We ran r²SCAN on monoclinic Al7GeC4O4 (C2/m) (well-separated dopants) (remark: doubtful) and found that its pair interaction energy E_int (negative values indicate attraction) is -1.188 eV.
When the tetragonal Ni4YbAs2 (001) surface (P42/mnm) (t_film = 7.4 Å) is calculated with r²SCAN, the mean nearest-neighbour distance is 2.390 Å, the slab thickness d between the centres of the outermost atoms is 5.837 Å and the shortest nearest-neighbor distance is 2.275 Å.